{"compound": "wurtzite aluminum nitride", "space_group": "P6₃mc, No. 186", "system": "pair made of substitutional O on the N site and substitutional O on the N site, charge -1, spin 1/2, about C1 symmetry, nucleus: Al with 4 N at 1.87 to 1.90 Å, 3.2 Å from the atom with the most spin", "method": "PBEsol on HSE06 geometries", "remark": "this charge is never the stable one", "e²qQ/h of ²⁷Al [MHz]": 2.06, "Voronoi atomic spin population ρ [electrons]": 0.010}